We ran DFT (r2SCAN) on Y2O3 in Ia-3 (bixbyite-type structure, in tension along [110], other stresses relaxed) and found that its length of the most stretched Y–O bond at 0% tensile strain is 2.248 angstrom, its length of the most stretched Y–O bond at 1% tensile strain is 2.262 angstrom, its length of the most stretched Y–O bond at 2.5% tensile strain is 2.284 angstrom, its length of the most stretched Y–O bond at 5% tensile strain is 2.324 angstrom, its length of the most stretched Y–O bond at 7.5% tensile strain is 2.370 angstrom and its length of the most stretched Y–O bond at 10% tensile strain is 2.427 angstrom.